Calculated properties

Compound; Space group; Case; Functional; Remark; Result
NiAl; #221; Mn–C complex, with Mn substituting for Al and C sitting off-center in the Ni vacancy,, CsCl type structure, 108-site supercell, 1.90 Å apart, on lattice sites 2.48 Å apart, sharing 3 host neighbours, C beside 1 Ni and 3 Al; RPBE on rescaled r2SCAN geometries; "not checked against measurements; the lone C has another site of nearly the same energy; may include binding to the vacancy beside C"; binding energy of the complex (positive if association is favoured) 0.682 eV
Cu; Fm-3m; Mg-Mg pair (Mg on Cu's site), 108-site supercell, 2.71 Å apart, on lattice sites 2.53 Å apart, sharing 4 host neighbours; PBEsol on rescaled r2SCAN geometries; the same calculation in r2SCAN missed its lab check on indium's pairs in Cu and Ag; binding energy of the complex (positive if association is favoured) -0.159 eV
NiSi; #62; As-F complex (substitutional As and off-center substitutional F on two Si sites), MnP type structure, 96-site supercell, 3.22 Å apart, on lattice sites 3.80 Å apart, sharing 2 host neighbours, F beside 3 Ni; r²SCAN; "not checked against measurements; may include binding to the vacancy beside F; the interaction reaches far, so further shells and periodic images may matter"; binding energy of the complex (positive if association is favoured) 0.167 eV
Mo; #229; pair of an off-centre F in a vacant Mo site and a substitutional S on the Mo site, 108-site supercell, 2.60 Å apart, on lattice sites 3.15 Å apart, sharing no host neighbours, F beside 4 Mo; r²SCAN; "this method missed its lab check on indium's pairs in Cu and Ag; may include binding to the vacancy beside F"; binding energy of the complex (positive if association is favoured) 0.938 eV
single Y atom on S-deficient freestanding monolayer 1T-PtS2, with a closest pair of S atoms removed from the top and bottom surfaces; -; -; rev-vdW-DF2 on r2SCAN+rVV10 geometries; "the same calculation in r2SCAN+rVV10 missed its lab check; the empty opening is metastable; a lower state that displaces an atom of the sheet isn't counted"; "adsorption energy at the most stable site, relative to the isolated atom (positive = bound) 7.14 eV; ΔE at the most stable site, relative to an adatom on the defect-free sheet -2.63 eV"
one F atom on suspended monolayer hexagonal BN with a tetravacancy of one N and its three bonded neighbours; -; -; rev-vdW-DF2 on r2SCAN+rVV10 geometries; "barely checked against measurements; a lower site may be missing"; "adsorption energy at the most favorable site (isolated-atom reference, positive if exothermic) 3.52 eV; adsorption energy vs ½ F2 at the lowest-energy site -2.34 eV; ΔE vs a pristine-sheet adatom (deepest site) -1.43 eV"
Ru; #194; interstitial N paired with Si substituting for Ru, 96-site supercell; PBEsol on rescaled r2SCAN geometries; "not checked against measurements; the interaction reaches far, so further shells and periodic images may matter"; binding energy of the lowest-energy configuration found (positive = attractive) 0.414 eV
single Cs atom on S-deficient freestanding monolayer 1T-TiS2, with a closest pair of S atoms removed from the top and bottom surfaces; -; -; RPBE on r2SCAN+rVV10 geometries; "the same calculation in r2SCAN+rVV10 missed its lab check; the empty opening is metastable"; "adsorption energy at the most stable site, relative to the isolated atom (positive = bound) 2.69 eV; energy at the penetration transition state, referenced to the free atom 0.67 eV; ΔE at the most stable site, relative to an adatom on the defect-free sheet 0.33 eV; energy of the penetration transition state referenced to the adatom on the pristine sheet 3.69 eV"
single O atom with free-standing graphene containing one Stone-Wales defect; -; -; r2SCAN+rVV10; barely checked against measurements; "adsorption energy at the most favorable site (isolated-atom reference, positive if exothermic) 3.39 eV; adsorption energy vs ½ O2 at the lowest-energy site -0.59 eV; ΔE vs a pristine-sheet adatom (deepest site) -1.60 eV"
one Ta atom on free-standing monolayer 1H-MoS2 with one S vacancy in the top face, under 6% biaxial tensile strain; -; -; RPBE on r2SCAN+rVV10 geometries; the same calculation in r2SCAN+rVV10 missed its lab check; "adsorption energy at the most stable site, relative to the isolated atom (positive = bound) 6.50 eV; energy at the penetration transition state, referenced to the free atom -5.15 eV; ΔE at the most stable site, relative to an adatom on the defect-free sheet -1.31 eV; energy of the penetration transition state referenced to the adatom on the pristine sheet 0.04 eV"
single Pb atom on S-deficient freestanding monolayer 1T-HfS2, with a closest pair of S atoms removed from the top and bottom surfaces; -; -; rev-vdW-DF2 on r2SCAN+rVV10 geometries; the same calculation in r2SCAN+rVV10 missed its lab check; "adsorption energy at the most stable site, relative to the isolated atom (positive = bound) 2.84 eV; energy at the penetration transition state, referenced to the free atom -1.53 eV; ΔE at the most stable site, relative to an adatom on the defect-free sheet -0.67 eV; energy of the penetration transition state referenced to the adatom on the pristine sheet 0.65 eV"
isolated Cd atom on defective free-standing ML 1T-HfS2 (one V_S, upper S sublayer); -; -; rev-vdW-DF2 on r2SCAN+rVV10 geometries; the same calculation in r2SCAN+rVV10 missed its lab check; "adsorption energy at the most stable site, relative to the isolated atom (positive = bound) 0.96 eV; energy at the penetration transition state, referenced to the free atom 2.63 eV; ΔE at the most stable site, relative to an adatom on the defect-free sheet -0.78 eV; energy of the penetration transition state referenced to the adatom on the pristine sheet 2.80 eV"
Co; #225; interstitial H paired with Mn substituting for Co, 108-site supercell, 3.05 Å apart, sharing 3 host neighbours, H beside 6 Co; PBEsol on rescaled r2SCAN geometries; not checked against measurements; binding energy of the complex (positive if association is favoured) 0.012 eV
one Si atom on free-standing graphene with a four-atom hole (one C and its three neighbours); -; -; RPBE-D3(0) on r2SCAN+rVV10 geometries; barely checked against measurements; "adsorption energy at the most favorable site (isolated-atom reference, positive if exothermic) 3.35 eV; ΔE vs a pristine-sheet adatom (deepest site) -2.92 eV"
one F atom on free-standing graphene with a six-atom hole (one ring) whose 6 rim atoms each carry one F; -; -; rev-vdW-DF2 on r2SCAN+rVV10 geometries; barely checked against measurements; "adsorption energy at the most favorable site (isolated-atom reference, positive if exothermic) 2.78 eV; adsorption energy vs ½ F2 at the lowest-energy site -1.60 eV; ΔE vs a pristine-sheet adatom (deepest site) -0.89 eV"
single Sc atom on freestanding GaS monolayer with one S vacancy in the top S layer; -; -; r2SCAN+rVV10; "this method missed its lab check; a lower state that displaces an atom of the sheet isn't counted"; "adsorption energy at the most stable site, relative to the isolated atom (positive = bound) 3.82 eV; E_f at the lowest-energy site (μ_Sc = bulk Sc) 0.37 eV; ΔE at the most stable site, relative to an adatom on the defect-free sheet -2.58 eV"
one N atom on free-standing monolayer h-BN with a four-atom hole (one N and its three neighbours) whose 6 rim atoms each carry one H; -; -; rev-vdW-DF2 on r2SCAN+rVV10 geometries; "barely checked against measurements; a lower state that displaces an atom of the sheet isn't counted"; "adsorption energy at the most favorable site (isolated-atom reference, positive if exothermic) 1.99 eV; adsorption energy vs ½ N2 at the lowest-energy site 3.13 eV; ΔE vs a pristine-sheet adatom (deepest site) -1.47 eV"
RuAl; #221; F-O complex (off-center substitutional F at the Ru site, interstitial O), CsCl type structure, 108-site supercell, 2.60 Å apart, sharing no host neighbours, F beside 2 Al, O beside 2 Al; RPBE on rescaled r2SCAN geometries; "not checked against measurements; may include binding to the vacancy beside F"; binding energy of the complex (positive if association is favoured) 1.196 eV
Ag; #225; substitutional In-Mn pair (both on Ag sites), 108-site supercell, 4.11 Å apart, on lattice sites 4.11 Å apart, sharing 4 host neighbours; PBEsol on rescaled r2SCAN geometries; the same calculation in r2SCAN missed its lab check on indium's pairs in Cu and Ag; binding energy of the complex (positive if association is favoured) -0.009 eV
one Cr atom on free-standing monolayer 1T-SnS2 with two S vacancies, one in each face and as close as they can be; -; -; rev-vdW-DF2 on r2SCAN+rVV10 geometries; "the same calculation in r2SCAN+rVV10 missed its lab check; a lower state that displaces an atom of the sheet isn't counted"; "adsorption energy at the most stable site, relative to the isolated atom (positive = bound) 3.70 eV; ΔE at the most stable site, relative to an adatom on the defect-free sheet -0.10 eV"
Rh; Fm-3m; Ru-O pair (Ru on Rh's site and interstitial O), 108-site supercell, 3.19 Å apart, sharing 2 host neighbours, O beside 4 Rh; RPBE on rescaled r2SCAN geometries; not checked against measurements; binding energy of the complex (positive if association is favoured) -0.062 eV
Al; #225; Mn-F complex (substitutional Mn and off-center substitutional F on two Al sites), 108-site supercell, 3.32 Å apart, on lattice sites 2.82 Å apart, sharing 1 host neighbour, F beside 3 Al; RPBE on rescaled r2SCAN geometries; "the same calculation in r2SCAN missed its lab check on indium's pairs in Cu and Ag; may include binding to the vacancy beside F; may not be converged with the k-mesh"; binding energy of the complex (positive if association is favoured) -0.125 eV